DFT results

Compound  Space group  System  Theory  Result
AgNa3S2  Ibam  n-type carriers  HSE06 + spin-orbit coupling  S (900 K, doping 1e+18 cm⁻³) -519 uV/K; S (900 K, doping 1e+19 cm⁻³) -323 uV/K; S (900 K, doping 1e+20 cm⁻³) -144 uV/K
ordered GeSe0.75S0.25  P-1  T = 300 K  r2SCAN+rVV10  lattice thermal conductivity 4.0 W m⁻¹ K⁻¹; isotope-pure lattice thermal conductivity (LTC) 4.1 W m⁻¹ K⁻¹; κph with boundary scattering for 100 nm grains 2.8 W m⁻¹ K⁻¹; lattice thermal diffusivity αL 2.3 mm²/s; volumetric heat capacity at constant volume 1.71 MJ/(m³ K); mode-heat-capacity-weighted average anharmonic linewidth as a percentage of frequency 0.95